DFT results

When NH2 on clean β-Si3N4(0001) (adsorbed as the whole molecule, 0.67 per square nanometre) is calculated with r2SCAN+rVV10 (remark: the surface is metastable, as it has a lower form), the shortest bond from adsorbate N to surface Si is 1.69 Å, the shortest hydrogen bond (N-H···N, from the adsorbate's H to the acceptor) is 2.31 Å and the largest change in N-H bond length on adsorption is -0.014 Å.
We ran TASK on r2SCAN geometries on 0.781 at.% Bi-substituted Ge (Fd-3m, impurity density 3.4×10²⁰ cm⁻³) (periodically doped with neutral impurities, r2SCAN cell parameters from before doping, excluding SOC, CB edge read at the L point) (remark: not checked against measurements) and found that its shift on doping of the lowest level into which the conduction band edge splits is -0.194 eV, its spectral weight of the lowest level into which the conduction band edge splits is 16 %, its shift on doping of the second-lowest level into which the conduction band edge splits is -0.021 eV and its spectral weight of the second-lowest level into which the conduction band edge splits is 74 %.